First-principles data

With GGA-PBE, we obtain for tetragonal HgZnTe₂ [P4̄m2] an energy of mixing from ZnTe and HgTe in the F-43m structure of 13.15 meV/atom.

Calculations on tetragonal AlB₂P₂As [I4̄m2] (+1.5% [001] uniaxial strain) with GGA-PBEsol yield a lattice constant a of 3.426 Å, a lattice constant c of 15.43 Å, a density of 3.401 g/cm³, a mean distance to the nearest neighbour of 2.086 Å, a shortest distance from As to its first shell of neighbours of 2.101 Å and a longest distance from As to its first shell of neighbours of 2.101 Å.